DFT results

[PBEsol] trigonal Nb3Si5C8 (P3m1), external pressure of 4 GPa: density of states within about 0.4 eV of the Fermi level = 0.350 states/eV per atom
[LDA] AuCu3-type LuGa3, same cell size and shape as UGa3: density of states within about 0.4 eV of the Fermi level = 0.389 states/eV per atom
[rev-vdW-DF2] CuO (Cmce): density of states within about 0.4 eV of the Fermi level = 0.793 states/eV per atom
[LDA] orthorhombic ScIn2S4 (scandium indium sulfide) (Imma), under +1.5% shear between [100] and [001]: density of states within about 0.4 eV of the Fermi level = 0.399 states/eV per atom